tetragonal scheelite BiVO4 [I41/a] was studied in r²SCAN, where its elastic modulus c11 equals 206 GPa, its elastic modulus c12 equals 135 GPa, its elastic modulus c13 equals 96.2 GPa, its elastic modulus c33 equals 176 GPa, its elastic modulus c44 equals 42.4 GPa and its elastic modulus c66 equals 73.1 GPa.
Within r²SCAN, Sc2SiSe [Cmcm] is found to have an elastic modulus c44 of 45.8 GPa, an elastic modulus c55 of 105 GPa and an elastic modulus c66 of 56.2 GPa.
Within r²SCAN, BaHfN2 [I-42d] is found to have an elastic modulus c11 of 183 GPa, an elastic modulus c12 of 63.8 GPa, an elastic modulus c13 of 75.0 GPa, an elastic modulus c33 of 83.5 GPa, an elastic modulus c44 of 40.0 GPa and an elastic modulus c66 of 21.9 GPa.
Within r2SCAN+rVV10, TaNiS3 [P21/m] is found to have an elastic modulus c46 of 1.3 GPa.